[r²SCAN] ScC3O6H3 in R3m: energy of formation = -1.46 eV per atom
[LDA] monoclinic intermetallic Mo4Mn5CrNi2 in C2/m: energy of formation = -0.10 eV per atom
[LDA] tetragonal intermetallic NiAgBi4 in P4/mmm (remark: doubtful: it includes the strain energy of another functional's geometry): energy of formation = 0.06 eV per atom
[r²SCAN+rVV10] monoclinic Ge2SeTe in Cm: energy of formation = -0.10 eV per atom
[r²SCAN] orthorhombic TlKS (thallium potassium sulfide) in Pnma: energy of formation = -0.88 eV per atom
[PBEsol] tetragonal DyRu2Si2 (dysprosium ruthenium silicide) in I4/mmm: energy of formation = -0.91 eV per atom
[OFR2] monoclinic Al2Cr2C3 (aluminum chromium carbide) in C2/m: energy of formation = 0.10 eV per atom
[rev-vdW-DF2] orthorhombic Pb3C (lead carbide) in Cmme: energy of formation = 0.91 eV per atom
[MACE-MPA-0 (machine-learned potential)] Rh3Cu2 in R-3m: energy of formation = 0.04 eV per atom
[PBEsol] rhombohedral LaAlH6 (lanthanum aluminum hydride) in R-3m: energy of formation = -0.29 eV per atom
[r²SCAN] rhombohedral Rb3K2AuSb2 (rubidium potassium gold antimonide) in R-3m: energy of formation = -0.61 eV per atom
[r²SCAN+D3(BJ)] triclinic C22H2F10O2Se3 in P-1 (remark: doubtful: it includes the strain energy of another functional's geometry): energy of formation = -0.45 eV per atom
[r²SCAN] hexagonal intermetallic BaBi in P-6m2: energy of formation = -1.08 eV per atom
[PBEsol] orthorhombic V2MoO8 (vanadium molybdenum oxide) in Cmm2: energy of formation = -2.20 eV per atom
[r²SCAN] monoclinic PbSr4O5 (lead strontium oxide) in C2/m: energy of formation = -2.64 eV per atom
[vdW-DF3-opt1] tetragonal Y5SbBi4 in I4/m: energy of formation = -1.06 eV per atom